Calculated properties

| formula | case | functional | remark | result |
|---|---|---|---|---|
| substrate-free ZrO2 film with a thickness of 8 cation layers, cut parallel to the (011) plane of the polar Pca21 crystal | polar axis c, with 1 NH3 taken up on each face per 38 Å² cell | r²SCAN on r²SCAN+rVV10 geometries | not checked against measurements; includes the effect of the field from its faces' net charge; it may have no barrier to the lower form; only metastable | excess energy per surface area (mean of both faces, relative to the crystal and free NH3 at 0 K) 1.202 J/m²; energy relative to the bulk monoclinic (P21/c) phase and free NH3 at 0 K 404.7 meV per cation |
| substrate-free HfO2 film with a thickness of 8 cation layers, cut parallel to the (101) plane of the polar Pca21 crystal | polar axis c, at -3% biaxial strain, bare, faces named by its polarization as cut | r²SCAN+rVV10 | not checked against measurements; the film left that phase as it relaxed, and what it became depends on the search | excess energy per surface area (mean of both faces, relative to the equally strained crystal) 2.186 J/m²; energy relative to the bulk monoclinic (P21/c) phase without strain 712.6 meV per cation; vacuum level at the polarization's positive face minus that at its negative face 0.00 eV |
| substrate-free Hf0.5Zr0.5O2 film with a thickness of 8 cation layers, cut parallel to the (011) plane of the polar Pca21 crystal | polar axis c, Hf and Zr in alternate planes, with 1 NH3 taken up on each face per 37 Å² cell | PBEsol on r²SCAN+rVV10 geometries | not checked against measurements; includes the effect of the field from its faces' net charge; it may have no barrier to the lower form; only metastable | excess energy per surface area (mean of both faces, relative to the crystal and free NH3 at 0 K) 1.141 J/m²; energy relative to the bulk monoclinic (P21/c) phase and free NH3 at 0 K 388.8 meV per cation |